- RbGaCl3 in C2/m, no. 12: r2SCAN lattice constant a 12.19 Å, lattice constant b 7.076 Å, lattice constant c 8.139 Å, density 2.684 g/cm³, mean distance to the nearest neighbour 2.473 Å, β of the conventional cell 112.7 °
- InGa4P3As2 in I-4m2, no. 119: HSE06 lowest optical phonon at the zone centre (negative if imaginary) 54.01 cm⁻¹
- Pb4SO3 in Pm: rVV10 hole mass (harmonic mean over directions) 1.455 m_e, highest zone-centre vibration of the computed cell 384.7 cm⁻¹
- BaO3 in Aea2, no. 41: r²SCAN+D3(BJ) mean electron effective mass 1.28 m_e
- ZrAgIn in F-43m, no. 216: MACE-MPA-0 (machine-learned potential) longitudinal speed of sound in a polycrystal 4.077 km/s, transverse speed of sound in a polycrystal 2.033 km/s, elastic Debye temperature 237.6 K
- In2MnZnF6 in Fm-3m, +1% biaxial strain in the (110) plane: PBEsol volume 14.5 Å³/atom
- AlTaO4 in Cmmm: r2SCAN lattice constant a 6.380 Å, lattice constant b 6.497 Å, lattice constant c 2.987 Å, density 7.294 g/cm³, mean distance to the nearest neighbour 1.940 Å, mean distance from Ta to its 6 nearest neighbours 1.979 Å; vs measured: AlTaO4 (alumotantite, Pbcn): density 7.47 g/cm³
- Mg4As2O in I4/mmm: PBEsol bulk modulus 80 GPa
- NaCaBi in F-43m, no. 216: LDA mean electron effective mass 0.13 m_e
- AgAu in P4/nmm, no. 129, cell parameters taken from AgIn: r²SCAN-L density of states within about 0.2 eV of the Fermi level 0.293 states/eV per atom
- MoAu in Cmme, no. 67: PBEsol density 15.04 g/cm³, mean distance to the nearest neighbour 2.698 Å, lattice constant a 3.257 Å, lattice constant b 4.368 Å, lattice constant c 9.093 Å, mean distance from the Mo site to its 12 nearest neighbours 2.855 Å
- Ta2WGe2Si4 in C222, no. 21: r2SCAN electron-phonon coupling constant λ 0.193, electrons' mean free path at 300 K 14.89 nm